[r²SCAN] PoRuZr [F-43m, cubic]: magnetization M = 0.00 μB/atom
[time-dependent r2SCAN] C2ScW [R-3m, rhombohedral]: energy of the dominant peak in the electron energy-loss spectrum from time-dependent DFT = 23.5 eV
[r²SCAN] TaFe2Ru9Ga2Al4 [P-1]: largest site-resolved magnetic moment = 3.03 μB, spontaneous magnetization = 0.00 T, abs(P(E_F)) = 0.00 %, energy advantage of parallel spin alignment over the best alternative arrangement = -22 meV per magnetic atom
[r²SCAN] AlAs4CuSi2 [I-42m, tetragonal]: volume per atom = 21.1 Å^3/atom
[r²SCAN] CuIn3S4 [R3m], (0001) surface (remark: may be polar): surface energy σ = 0.14 J/m²
[r²SCAN] Mg2Ti3O8 [P-1], (011) surface: surface energy σ = 1.16 J/m²
[r²SCAN] CaCu4Cd2 [I4/mmm], (112) surface: E_vac − E_F = 3.83 eV
[r2SCAN+rVV10] Cd4K10S17Si4 [R3c, rhombohedral]: formation enthalpy = -1.17 eV per atom
[r²SCAN] half-Heusler magnesium silver antimonide: formation enthalpy = -0.27 eV per atom
[r2SCAN+rVV10] alpha-carbon tetrafluoride [C2/c, monoclinic], (001)-oriented surface: surface energy σ = 0.09 J/m²
[r2SCAN+rVV10] Ag3AuGa4Te8 [Pc, monoclinic]: formation enthalpy = -0.28 eV per atom
[r2SCAN+U] PbBiFeHfO6 [R3], (0001) surface: surface energy σ = 0.90 J/m²
[r2SCAN+rVV10] Cl2F2Rb2Sn [Pnma, orthorhombic]: volume per atom = 26.9 Å^3/atom
[r2SCAN+U] Mg15CoO16 [P4/mmm]: bulk modulus K = 169 GPa
[r²SCAN] Al2C5Zr4 [P-3m1, trigonal]: D_calc = 5.75 g/cm³, formation energy ΔE_cp relative to the most competing phases = 64 meV atom⁻¹, E_coh = 6.93 eV per atom, density of states at the Fermi energy = 0.29 per eV per atom
[r²SCAN] Be4Cu3Pt [I4/mmm, tetragonal], (102)-oriented surface: surface energy σ = 1.98 J/m²